Calculated properties

## LiScS2 (space group P3m1, No. 156), fixed LiAlS2 cell
HSE03 results
calculated band-gap energy: 2.4 eV

## Zn4Te3Se (space group P-43m, No. 215)
DFT (PBEsol) results
stiffness matrix element C44: 33.27 GPa